Computed values

pristine ruthenium (0001) substrate, surface Ru atom (bonded to 9 Ru, and to Hf of the adsorbate; level with the adsorbate-free surface's top heavy atom) beside intact adsorbed HfCp2Cl2, surface coverage 0.99 nm⁻² / r²SCAN+rVV10 (remark: partly dissociated, with a bond stretched by over 18%) / ruthenium–hafnium bond distance to the adsorbate: 2.58 angstrom